DFT results

Q: What does r2SCAN give for Al1 Hf2 Ir2 Ni2 Zn1 in P$\bar{4}$m2?
A: The unscreened Drude plasma energy is 4.92 eV, the first (lowest) plasmon energy is 16.17 eV, the absorptance averaged over the solar spectrum in the opaque limit is 45 %, the daylight transmittance of a 10 nm film is 36 %, the spectral extent of optical hyperbolicity is 0.00 eV and the average interband ε₂ between 800 and 2500 nm is 32.

Task: estimate the r2SCAN result for Pt1 Ru1 in R$\bar{3}$m.
Answer: unscreened Drude plasma energy 7.86 eV, minimum unscreened plasma energy over polarizations 5.11 eV, −Re(ε)/Im(ε) at a wavelength of 633 nm 1.0, absorptance averaged over the solar spectrum in the opaque limit 20 %, daylight transmittance of a 10 nm film 10 % and spectral extent of optical hyperbolicity 0.00 eV

Q: What does r2SCAN give for Al3 Pd2 Sc2 in C2/m?
A: The unscreened Drude plasma energy is 4.00 eV, the minimum unscreened plasma energy over polarizations is 2.93 eV, the first (lowest) plasmon energy is 15.09 eV, the −Re(ε)/Im(ε) at a wavelength of 633 nm is 0.36, the absorptance averaged over the solar spectrum in the opaque limit is 39 % and the daylight transmittance of a 10 nm film is 32 %.

Task: estimate the r2SCAN result for YRuRh in Imma.
Answer: unscreened Drude plasma energy 4.38 eV, minimum unscreened plasma energy over polarizations 3.39 eV, first (lowest) plasmon energy 10.59 eV, −Re(ε)/Im(ε) at a wavelength of 633 nm 0.35, absorptance averaged over the solar spectrum in the opaque limit 34 % and daylight transmittance of a 10 nm film 15 %

Task: estimate the r2SCAN result for Ag1 Cu4 Pd1 in F$\bar{4}$3m.
Answer: unscreened Drude plasma energy 6.20 eV, first (lowest) plasmon energy 7.26 eV, −Re(ε)/Im(ε) at a wavelength of 633 nm 0.32, absorptance averaged over the solar spectrum in the opaque limit 32 %, daylight transmittance of a 10 nm film 21 % and average interband ε₂ between 800 and 2500 nm 26

Q: What does r²SCAN+rVV10 give for Ir1 Nb2 S6 in C2/m?
A: The unscreened Drude plasma energy is 2.15 eV, the minimum unscreened plasma energy over polarizations is 0.32 eV, the first (lowest) plasmon energy is 21.62 eV, the interband absorption edge is 0.34 eV, the absorptance averaged over the solar spectrum in the opaque limit is 66 % and the daylight transmittance of a 10 nm film is 47 %.

Q: What does r2SCAN give for Al2 Mn1 Rh3 in P4/mmm?
A: The unscreened Drude plasma energy is 3.88 eV, the minimum unscreened plasma energy over polarizations is 2.34 eV, the first (lowest) plasmon energy is 19.26 eV, the −Re(ε)/Im(ε) at a wavelength of 633 nm is 0.07, the absorptance averaged over the solar spectrum in the opaque limit is 44 % and the daylight transmittance of a 10 nm film is 26 %.

Q: What does r²SCAN+U give for Bi1 Cr2 Ge1 O8 in Cmmm?
A: The unscreened Drude plasma energy is 1.17 eV, the minimum unscreened plasma energy over polarizations is 0.64 eV, the first (lowest) plasmon energy is 0.68 eV, the width of the transparent region above the plasmon frequency is 1.13 eV, the absorptance averaged over the solar spectrum in the opaque limit is 81 % and the daylight transmittance of a 10 nm film is 77 %.

Q: What does r2SCAN give for Rh1 Zr3 in Cmcm?
A: The unscreened Drude plasma energy is 3.10 eV, the minimum unscreened plasma energy over polarizations is 2.68 eV, the first (lowest) plasmon energy is 13.91 eV, the −Re(ε)/Im(ε) at a wavelength of 633 nm is 0.14, the absorptance averaged over the solar spectrum in the opaque limit is 37 % and the daylight transmittance of a 10 nm film is 18 %.

Task: estimate the r2SCAN result for LaFe2Ga2B in P4/mmm.
Answer: unscreened Drude plasma energy 2.00 eV, first (lowest) plasmon energy 14.43 eV, absorptance averaged over the solar spectrum in the opaque limit 48 %, daylight transmittance of a 10 nm film 27 % and average interband ε₂ between 800 and 2500 nm 33

Task: estimate the r2SCAN result for B1 Ca1 Pd1 Pt3 in P6/mmm.
Answer: unscreened Drude plasma energy 4.34 eV, −Re(ε)/Im(ε) at a wavelength of 633 nm 0.25, absorptance averaged over the solar spectrum in the opaque limit 38 %, daylight transmittance of a 10 nm film 26 %, spectral extent of optical hyperbolicity 0.00 eV and average interband ε₂ between 800 and 2500 nm 43

Q: What does r²SCAN+U give for Ac2 Ba1 Mn2 O7 in I4/mmm?
A: The unscreened Drude plasma energy is 2.16 eV, the minimum unscreened plasma energy over polarizations is 0.22 eV, the first (lowest) plasmon energy is 12.99 eV, the absorptance averaged over the solar spectrum in the opaque limit is 76 %, the daylight transmittance of a 10 nm film is 83 % and the spectral extent of optical hyperbolicity is 0.55 eV.

Q: What does r2SCAN give for Cu4 Ga4 Pd1 in I4/mmm?
A: The unscreened Drude plasma energy is 8.07 eV, the minimum unscreened plasma energy over polarizations is 8.01 eV, the first (lowest) plasmon energy is 15.19 eV, the −Re(ε)/Im(ε) at a wavelength of 633 nm is 0.91, the absorptance averaged over the solar spectrum in the opaque limit is 24 % and the daylight transmittance of a 10 nm film is 24 %.

Task: estimate the r2SCAN result for Ga3 La1 Pd2 in P6/mmm.
Answer: unscreened Drude plasma energy 5.74 eV, minimum unscreened plasma energy over polarizations 5.02 eV, first (lowest) plasmon energy 13.71 eV, −Re(ε)/Im(ε) at a wavelength of 633 nm 0.58, absorptance averaged over the solar spectrum in the opaque limit 38 % and daylight transmittance of a 10 nm film 35 %

Q: What does r2SCAN give for Ca2 Cu4 La1 Si4 in Immm?
A: The unscreened Drude plasma energy is 4.25 eV, the minimum unscreened plasma energy over polarizations is 4.09 eV, the first (lowest) plasmon energy is 14.22 eV, the −Re(ε)/Im(ε) at a wavelength of 633 nm is 0.11, the absorptance averaged over the solar spectrum in the opaque limit is 45 % and the daylight transmittance of a 10 nm film is 40 %.

Q: What does r2SCAN give for Ta1 W2 in C2/m?
A: The unscreened Drude plasma energy is 6.51 eV, the minimum unscreened plasma energy over polarizations is 6.05 eV, the −Re(ε)/Im(ε) at a wavelength of 633 nm is 0.08, the absorptance averaged over the solar spectrum in the opaque limit is 37 %, the daylight transmittance of a 10 nm film is 21 % and the spectral extent of optical hyperbolicity is 0.00 eV.

Q: What does r2SCAN give for Fe6 Ir1 Ni1 in P4/mmm?
A: The unscreened Drude plasma energy is 4.91 eV, the minimum unscreened plasma energy over polarizations is 4.72 eV, the first (lowest) plasmon energy is 15.50 eV, the −Re(ε)/Im(ε) at a wavelength of 633 nm is 0.26, the absorptance averaged over the solar spectrum in the opaque limit is 35 % and the daylight transmittance of a 10 nm film is 21 %.

Task: estimate the r2SCAN result for B1 Ge2 Ir2 Sr2 in C2/m.
Answer: unscreened Drude plasma energy 3.25 eV, minimum unscreened plasma energy over polarizations 1.78 eV, first (lowest) plasmon energy 14.09 eV, absorptance averaged over the solar spectrum in the opaque limit 56 %, daylight transmittance of a 10 nm film 39 % and spectral extent of optical hyperbolicity 0.00 eV

Task: estimate the r2SCAN result for Sc2AgAl3 in P-6m2.
Answer: unscreened Drude plasma energy 4.30 eV, minimum unscreened plasma energy over polarizations 4.01 eV, first (lowest) plasmon energy 13.97 eV, −Re(ε)/Im(ε) at a wavelength of 633 nm 0.25, absorptance averaged over the solar spectrum in the opaque limit 42 % and daylight transmittance of a 10 nm film 34 %

Q: What does r²SCAN+rVV10 give for Ba2 Bi4 In2 Sn1 in C2/m?
A: The unscreened Drude plasma energy is 3.55 eV, the minimum unscreened plasma energy over polarizations is 1.98 eV, the first (lowest) plasmon energy is 10.79 eV, the absorptance averaged over the solar spectrum in the opaque limit is 45 %, the daylight transmittance of a 10 nm film is 19 % and the spectral extent of optical hyperbolicity is 0.09 eV.

Task: estimate the r2SCAN result for YRuRhSn in F-43m.
Answer: unscreened Drude plasma energy 2.09 eV, first (lowest) plasmon energy 13.78 eV, absorptance averaged over the solar spectrum in the opaque limit 48 %, daylight transmittance of a 10 nm film 31 % and average interband ε₂ between 800 and 2500 nm 36

Task: estimate the r2SCAN result for Nb3Rh2Pd in P4/mmm.
Answer: unscreened Drude plasma energy 6.26 eV, minimum unscreened plasma energy over polarizations 5.21 eV, first (lowest) plasmon energy 12.10 eV, −Re(ε)/Im(ε) at a wavelength of 633 nm 0.18, absorptance averaged over the solar spectrum in the opaque limit 33 % and daylight transmittance of a 10 nm film 15 %

Q: What does r2SCAN give for F1 Ge1 La1 Rh1 in P4/nmm?
A: The unscreened Drude plasma energy is 2.66 eV, the minimum unscreened plasma energy over polarizations is 0.60 eV, the first (lowest) plasmon energy is 13.12 eV, the interband absorption edge is 0.53 eV, the absorptance averaged over the solar spectrum in the opaque limit is 55 % and the daylight transmittance of a 10 nm film is 29 %.

Task: estimate the r2SCAN result for Au3 Ir1 Zn4 in P4/mmm.
Answer: unscreened Drude plasma energy 6.76 eV, minimum unscreened plasma energy over polarizations 5.68 eV, −Re(ε)/Im(ε) at a wavelength of 633 nm 1.1, absorptance averaged over the solar spectrum in the opaque limit 26 %, daylight transmittance of a 10 nm film 30 % and spectral extent of optical hyperbolicity 0.00 eV